Compound  System  Method  Remark  Change in zero-point energy from the adsorbed state to the transition state [eV]  Zero-point energy correction to the transition-state energy, relative to the separated reactants [eV]  Zero-point correction to the co-adsorption energy of both molecules before reaction [eV]  ZPE(separated products) − ZPE(separated reactants) [eV]
amorphous SiO2 with 4.1 OH per nm²  etch step (*O)2SiF2 + HF(g) + HF(g) → (*O)SiF3 + *OH + HF(g) (HF breaking the Si-O back bond, with a second HF as the proton's relay; once the site has reacted with 1 HF), at a site where one Si atom starts bonded to F at 1.57, F at 1.57, O at 1.61, O at 1.61 Å, 1.45 nm² cell  r2SCAN+rVV10  one patch of a glass that a learned potential made; one site of one small amorphous model; the surface is metastable, as it has a lower form  -0.09  0.07  0.16  0.08